DFT-r2SCAN gives a freestanding 0.63-nm-thick (110)-oriented thin film of Al1 Ru1 (#221) (3-layer slab at 300 K, current in the [001] direction) (remark: not checked against measurements) a ballistic conductance per unit width of 8.37 G₀/nm, a ballistic Landauer conductance per cross-sectional area G/A of 1.02 ×10¹⁵ S/m², a ratio of ballistic conductance per cross-sectional area to that of the bulk of 0.809 and a relative conductivity σ/σ_bulk (constant-τ approximation, same τ for both) of 0.600.
PBEsol on rescaled r²SCAN geometries gives a freestanding 3.04-nm-thick (110)-oriented thin film of Al1 Ni1 (#221) (15-layer slab at 300 K, current in the [1-10] direction) (remark: not checked against measurements) a ballistic conductance per unit width of 35.6 G₀/nm, a ballistic Landauer conductance per cross-sectional area G/A of 0.908 ×10¹⁵ S/m², a ratio of ballistic conductance per cross-sectional area to that of the bulk of 0.880 and a relative conductivity σ/σ_bulk (constant-τ approximation, same τ for both) of 0.798.
DFT-r2SCAN gives a freestanding 1.17-nm-thick (10-10)-oriented thin film of Ru (#194) (thickness 10 atomic layers, two Ru-terminated surfaces, each cut 0.78 Å above the underlying layer, T = 300 K, I ∥ [0001]) (remark: not checked against measurements; magnetic here, unlike the bulk, perhaps spuriously; functionals differ widely on its moments) a ballistic conductance per unit width of 16.2 G₀/nm, a ballistic Landauer conductance per cross-sectional area G/A of 1.07 ×10¹⁵ S/m², a ratio of ballistic conductance per cross-sectional area to that of the bulk of 0.639, a relative conductivity σ/σ_bulk (constant-τ approximation, same τ for both) of 0.382 and a majority-spin fraction of the ballistic conductance of 53 %.
PBEsol + non-self-consistent spin-orbit coupling on rescaled r²SCAN geometries predicts that a freestanding 0.45-nm-thick (100)-oriented thin film of Al1 Ir1 (#221) (conduction along [010] at 300 K, 3 layers of atoms, each face ending in aluminum) (remark: not checked against measurements) has a ballistic conductance per unit width of 5.51 G₀/nm, a ballistic Landauer conductance per cross-sectional area G/A of 0.951 ×10¹⁵ S/m², a ratio of ballistic conductance per cross-sectional area to that of the bulk of 2.92 and a relative conductivity σ/σ_bulk (constant-τ approximation, same τ for both) of 1.79.
DFT-r2SCAN predicts that a free-standing 0.75 nm thick (110) film of CoSi2 (Fm-3m) (4 atomic layers, with 5 Cl atoms/nm² adsorbed in an ordered layer on the top face, 300 K, current along [001]) (remark: not checked against measurements) has a ballistic conductance per unit width of 3.65 G₀/nm, a ballistic Landauer conductance per cross-sectional area G/A of 0.377 ×10¹⁵ S/m², a ratio of ballistic conductance per cross-sectional area to that of the bulk of 0.475, a relative conductivity σ/σ_bulk (constant-τ approximation, same τ for both) of 0.143 and a fraction of the adsorbate-free film's ballistic conductance along the same lattice direction of 0.571.
PBEsol on rescaled r²SCAN geometries gives a freestanding 0.64-nm-thick (001)-oriented thin film of Si2 Ti1 (#70) (a shortest and c longest, 3 atomic planes, 5.1 ordered H adatoms per nm² on the top side, I ∥ [100] at 300 K) (remark: not checked against measurements) a ballistic conductance per unit width at E − E_F = -0.2 eV of 3.69 G₀/nm, a ballistic conductance per unit width at E − E_F = -0.1 eV of 3.41 G₀/nm, a ballistic conductance per unit width at E − E_F = +0.1 eV of 3.90 G₀/nm and a ballistic conductance per unit width at E − E_F = +0.2 eV of 5.29 G₀/nm.
PBEsol on rescaled r²SCAN geometries predicts that a free-standing 1.82 nm thick (100) film of Ta (Im-3m) (11 atomic layers, 300 K, current along [011]) (remark: not checked against measurements) has a ballistic conductance per unit width of 27.1 G₀/nm, a ballistic Landauer conductance per cross-sectional area G/A of 1.16 ×10¹⁵ S/m², a ratio of ballistic conductance per cross-sectional area to that of the bulk of 0.649 and a relative conductivity σ/σ_bulk (constant-τ approximation, same τ for both) of 0.541.
DFT-r2SCAN gives a freestanding 0.78-nm-thick (001)-oriented thin film of Mo1 Si2 (#139) (slab of 6 atomic planes cleaved to leave Si 1.29 Å above the underlying Mo plane on each face, conduction along [110] at 300 K) (remark: not checked against measurements; very sensitive to the Fermi level) a ballistic conductance per unit width of 3.27 G₀/nm, a ballistic Landauer conductance per cross-sectional area G/A of 0.324 ×10¹⁵ S/m², a ratio of ballistic conductance per cross-sectional area to that of the bulk of 2.88 and a relative conductivity σ/σ_bulk (constant-τ approximation, same τ for both) of 2.28.
RPBE on rescaled r²SCAN geometries predicts that a free-standing 0.77 nm thick (100) film of NiSi (Pnma) (12 atomic layers, both faces Si-terminated and cut 0.87 Å above the next Ni layer, with 5.4 N atoms/nm² adsorbed in an ordered layer on the top face, 300 K, current along [010]) (remark: not checked against measurements; partly reconstructed from the ideal cut) has a ballistic conductance per unit width of 5.74 G₀/nm, a ballistic Landauer conductance per cross-sectional area G/A of 0.570 ×10¹⁵ S/m², a ratio of ballistic conductance per cross-sectional area to that of the bulk of 1.01, a relative conductivity σ/σ_bulk (constant-τ approximation, same τ for both) of 0.694 and a fraction of the adsorbate-free film's ballistic conductance along the same lattice direction of 0.911.
PBEsol on rescaled r²SCAN geometries predicts that a freestanding 0.62-nm-thick (111)-oriented thin film of Ni1 Si2 (#225) (slab of 6 atomic planes cleaved to leave Si 0.78 Å above the underlying Ni plane on each face, conduction along [10-1] at 300 K) (remark: not checked against measurements; a slightly lower magnetic state may exist) has a ballistic conductance per unit width at E − E_F = -0.2 eV of 3.66 G₀/nm, a ballistic conductance per unit width at E − E_F = -0.1 eV of 3.80 G₀/nm, a ballistic conductance per unit width at E − E_F = +0.1 eV of 5.70 G₀/nm and a ballistic conductance per unit width at E − E_F = +0.2 eV of 5.49 G₀/nm.
RPBE on rescaled r²SCAN geometries gives a freestanding 2.99-nm-thick (110)-oriented thin film of N1 Ti1 (#225) (20-layer slab at 300 K, current in the [001] direction) (remark: not checked against measurements) a ballistic conductance per unit width at E − E_F = -0.2 eV of 35.2 G₀/nm, a ballistic conductance per unit width at E − E_F = -0.1 eV of 37.5 G₀/nm, a ballistic conductance per unit width at E − E_F = +0.1 eV of 40.1 G₀/nm and a ballistic conductance per unit width at E − E_F = +0.2 eV of 41.2 G₀/nm.
RPBE on rescaled r²SCAN geometries predicts that a freestanding 5.01-nm-thick (100)-oriented thin film of Cu (#225) (28-layer slab at 300 K, current in the [011] direction) (remark: not checked against measurements) has a ballistic conductance per unit width at E − E_F = -0.2 eV of 71.5 G₀/nm, a ballistic conductance per unit width at E − E_F = -0.1 eV of 72.5 G₀/nm, a ballistic conductance per unit width at E − E_F = +0.1 eV of 74.3 G₀/nm and a ballistic conductance per unit width at E − E_F = +0.2 eV of 75.2 G₀/nm.